compound & case & theory & final length of the In-N bond formed in the reaction [Å] \\
\hline
β-Si3N4(0001) with 6.0 NH2 and 6.0 NH per nm² & reaction N-H* + InCl3 → N-InCl2* + HCl (first ligand exchange), 1.50 nm² cell & r2SCAN+rVV10 & 2.09 \\